[DFT (r2SCAN)] monoclinic PmNdLi2Se4 (P2/m): mean electron mass = 0.46 electron masses
[DFT (r2SCAN)] FrBrF4 (Immm): mean electron mass = 4.30 electron masses
[r²SCAN+U] monoclinic VInSbO6 (C2/c): mean electron mass = 3.20 electron masses
[DFT (r2SCAN)] monoclinic ordered Sn0.5Si0.5F3 (C2/c): mean electron mass = 0.87 electron masses
[DFT (r2SCAN)] rhombohedral InAsF6 (R-3): mean electron mass = 0.84 electron masses
[r²SCAN+rVV10] monoclinic C8H20NiO4P2S4 (P2_1/c): mean electron mass = 34.00 electron masses
[DFT (r2SCAN)] tetragonal NpCa4N5 (I4/m): mean electron mass = 27.00 electron masses
[DFT (r2SCAN)] trigonal MnLiIO6 (P312): mean electron mass = 2.50 electron masses
[DFT (r2SCAN)] monoclinic ThBaK2O4 (P2/m): mean electron mass = 0.60 electron masses
[DFT (r2SCAN)] GdCuOSe (P4/nmm): mean electron mass = 0.31 electron masses
[DFT (r2SCAN)] orthorhombic MnSrN2 (Cmce): mean electron mass = 3.00 electron masses
[r²SCAN+U] Mg30ZnMnO32 (P4/mmm): mean electron mass = 0.38 electron masses